Calculations on Si on the Sb site (Si_Sb) in BaSb2O6 (space group P-31m, no. 162) with r2SCAN with HSE06 band edges (remark: further charges may be stable) yield an unpaired-spin count for q = +1 of 2, an unpaired-spin count for q = 0 of 1 and an unpaired-spin count for q = -1 of 0.00.
With r2SCAN with HSE06 band edges, we obtain for Ni on the Li site (Ni_Li) in Li2CaGeO4 (space group I-42m, no. 121) (Δμ at the growth limit of lowest defect ΔHf) a formation energy with the Fermi level at midgap of 0.78 eV.
Calculations on the complex formed by Cd on the Ga site and Mn on the Ga site (Cd_Ga–Mn_Ga) in GaN with r2SCAN yield an E(+1/0) - E_VBM of 0.80 eV, an acceptor ionization energy (0/−1) of 1.22 eV and an E(−1/−2) - E_VBM of 2.21 eV.
With r2SCAN+rVV10 with HSE06 band edges, we obtain for La on Hg's site in HgCd7Te8 (space group F-43m) an E(+1/0) - E_VBM of 1.27 eV and a donor ionization energy (+1/0) of 0.01 eV.
With r2SCAN with HSE06 band edges, we obtain for O vacancy in ErMoO4Cl (space group C2/m) (site 4i at 0.46 0 0.2) (remark: further charges may be stable) a zero-phonon line (ZPL) for hole capture at q = +1 of 2.38 eV, a Franck-Condon shift dFC for capture of a hole by a center of charge +1 of 1.24 eV, a ⟨ħω⟩ (h⁺ capture, initial q = +1) of 63 meV, a lower-bound Huang-Rhys factor for capture of a hole by the defect with charge +1 of 19.5, a classical NMP hole-capture barrier (initial charge state +1) of 0.27 eV and a free-to-bound emission peak (radiative hole capture, initial q = +1) of 1.15 eV.
Calculations on interstitial La in La3AlO6 (space group Cmc21) (in the growth that favours it most) with r2SCAN with HSE06 band edges yield a formation energy with the Fermi level at midgap of 1.26 eV.
Calculations on the complex formed by As on the Si site and Ga on the Si site (As_Si–Ga_Si) in 4H-SiC with r2SCAN yield a pair binding energy ((As_Si-Ga_Si) (q = 0) from As_Si (q = +1) + Ga_Si (q = -1), energy released on pairing) of 0.46 eV.
Calculations on Pb on the Bi site (Pb_Bi) in tetragonal scheelite BiVO4 with HSE06 yield an E(+1/−1) - E_VBM of 0.82 eV and an E_CBM - E(+1/−1) of 2.47 eV.
Calculations on scheelite-type ThGeO4(101) surface (top layer O, then Ge) with r2SCAN yield a surface energy of 1.30 J m⁻².
Calculations on Sr2RhP (space group R3m) with r2SCAN+rVV10 yield a layer thickness between outermost atomic planes of 3.79 Å, a lattice strain on going from bulk to free-standing monolayer of 1.7 %, a layer-to-layer distance in the crystal of 8.09 Å and a nearest atom-pair distance across the interlayer gap of 4.72 Å.
With r2SCAN, we obtain for the (100) surface of NiGe2 (space group Cmce) (ending in half a plane of Ni over 2 Ge) a work function φ of 4.25 eV.
With r2SCAN+rVV10, we obtain for a random alloy of ZnSn0.125Ge0.875As2 (space group I-42d, no. 122) an alloy formation energy relative to the end members of 3.6 meV per atom, a regular solution parameter Ω of 0.133 eV per shared site, a density of 5.39 g/cm³ and an excess volume relative to Vegard's law of 0.1 %.
Calculations on the (110) surface of Ca3CrN3 (space group Cmcm) (ending in Ca over N and Ca, from the bulk band edges) with HSE06 yield an EA of 2.49 eV.
Calculations on a neutral vacancy on the Li sublattice (V_Li) in Li2RhGa (space group F-43m, no. 216) (Wyckoff position 4a at (0, 0, 0), Li-rich limit) with r2SCAN yield an E_f of 1.06 eV.
With HSE06, we obtain for a random alloy of Cu0.375Ag0.625AlSe2 (space group I-42d, no. 122) a calculated bandgap energy of 2.20 eV.
With r2SCAN with HSE06 band edges, we obtain for Al on Ge's site in Ag2BeGeS4 (space group I-4) an unpaired-spin count for q = 0 of 1 and an unpaired-spin count for q = -1 of 0.00.
With r2SCAN with HSE06 band edges, we obtain for Y on the Ba site (Y_Ba) in BaGeF6 (space group R-3m, no. 166) (Δμ at the growth limit of lowest defect ΔHf) a formation energy with the Fermi level at midgap of 0.81 eV.
With r2SCAN+rVV10, we obtain for the (211) surface of TlSe-type InGaSe2 (space group I4/mcm) (ending in InGa over Se) a surface energy of 0.41 J m⁻².
With HSE06, we obtain for the complex formed by Ca on the Zr site and Ca on the Zr site (Ca_Zr–Ca_Zr) in m-ZrO2 a pair binding energy ((Ca_Zr-Ca_Zr) (q = -4) from Ca_Zr (q = -2) + Ca_Zr (q = -2), energy released on pairing) of -0.65 eV.
Calculations on a random alloy of ZnIn2SeTe3 (space group I-4, no. 82) with r2SCAN+rVV10 yield an alloy formation energy relative to the end members of 10.2 meV per atom, a regular solution parameter Ω of 0.096 eV per shared site, a density of 5.65 g/cm³ and an excess volume relative to Vegard's law of 0.3 %.
With r2SCAN with HSE06 band edges, we obtain for a vacancy on the Te sublattice (V_Te) in Nb3Sb2Te5 (space group I-43m, no. 217) (8c lattice site at (0.34, 0.34, 0.34) in reduced coordinates) an E(+2/+1) - E_VBM of 0.22 eV, an E_CBM - E(+2/+1) of 1.03 eV, an E(+1/0) - E_VBM of 0.57 eV, a donor ionization energy (+1/0) of 0.68 eV, an acceptor ionization energy (0/−1) of 0.86 eV and an E_CBM - E(0/−1) of 0.39 eV.
Calculations on Bi on the W site (Bi_W) in Aurivillius-phase Bi2W2O9 (space group Pbcn, no. 60) with r2SCAN with HSE06 band edges yield a 0–0 transition energy for electron capture starting from charge state 0 of 2.86 eV, a reorganisation energy λ for electron capture by a centre of charge 0 of 1.18 eV, an average phonon energy for electron capture in charge state 0 of 55 meV, a HR factor S, lower limit (e⁻ capture, charge state 0) of 21.3, a classical barrier for electron capture by multiphonon emission at a center of charge 0 of 0.60 eV and a photoluminescence peak energy for radiative recombination of a conduction-band electron with the defect in charge state 0 of 1.69 eV.
With r2SCAN+rVV10, we obtain for NiPt3O8 (space group R-3m, no. 166) an ionization potential of the 2D sheet of 7.58 eV, a single-layer electron affinity of 6.44 eV, a layer thickness between outermost atomic planes of 1.98 Å, a lattice strain on going from bulk to free-standing monolayer of -0.3 %, a layer-to-layer distance in the crystal of 4.26 Å and a nearest atom-pair distance across the interlayer gap of 2.88 Å.
With r2SCAN, we obtain for chalcopyrite CuAlS2(102) surface (top layer CuAlS2, then CuAlS2, from the bulk band edges) an EA of 3.35 eV.
Calculations on Ta12MoO33(10-1) surface (space group C2, no. 5) (top layer O, then half a layer of Ta, half a layer of O, O (out of 3 O), half a layer of Ta, 2 O (out of 3 O), half a layer of O, half a layer of Ta and O) with r2SCAN yield an outward relaxation of surface O atoms relative to the slab center of 0.23 Å.
Calculations on Ti on the Li site (Ti_Li) in ferroelectric LiTaO3 (space group R3c, no. 161) (Δμ at the growth limit of lowest defect ΔHf) with r2SCAN with HSE06 band edges yield a defect formation energy of the +3 charge state for EF at the valence band edge of -11.88 eV, a defect formation energy of the +2 charge state for EF at the valence band edge of -7.96 eV, a defect formation energy of the +1 charge state for EF at the valence band edge of -3.39 eV and a defect formation energy of the -1 charge state for EF at the valence band edge of 6.56 eV.
Calculations on the complex formed by Sn on the Ga site and a vacancy on the Ga sublattice (Sn_Ga–V_Ga) in InGaZnO4 (space group P2/m, no. 10) (ordered alloy structure) with HSE06 (remark: the host may rearrange around Sn_Ga–v_Ga(+1); shallow levels aren't counted) yield a max. stable charge state of 1 e.
With r2SCAN, we obtain for CaCu5Al7(010) surface (space group Imm2, no. 44) (top layer CaCuAl3, then Al and, on the other side, top layer Al, then Al and 4 Cu) an averaged surface energy E_surf of 1.30 J m⁻² and an average isotropic surface stress (positive = tensile) of 1.7 N/m.
Calculations on the complex formed by C on the O site and Hf on the In site (C_O–Hf_In) in bixbyite In2O3 with r2SCAN (remark: C_O–Hf_In(+7) may not be converged; C_O(+6) may not be converged) yield a pair binding energy ((C_O-Hf_In) (q = +7) from C_O (q = +6) + Hf_In (q = +1), energy released on pairing) of -2.18 eV.
Calculations on a vacancy on the Se sublattice (V_Se) in W7MoSe16 (space group P-6m2, no. 187) (Wyckoff 6n, x = 0.5, y = 0.5, z = 0.37) with r2SCAN+rVV10 with HSE06 band edges yield an unpaired-spin count for q = 0 of 0.00 and an unpaired-spin count for q = -1 of 1.
With r2SCAN+rVV10 with HSE06 band edges, we obtain for Si on the Al site (Si_Al) in CuAlBr4 (space group P-42c, no. 112) an E(+1/0) - E_VBM of 2.13 eV, a donor ionization energy (+1/0) of 1.86 eV, an acceptor ionization energy (0/−1) of 2.32 eV and an E_CBM - E(0/−1) of 1.66 eV.
Calculations on S on the As site (S_As) in BeAs2 (space group C2/c, no. 15) (Wyckoff position 8f (0.17, 0.06, 0.93)) with r2SCAN with HSE06 band edges yield a full width at half maximum of the emission band at 300 K for electron capture at charge +1 of 0.22 eV.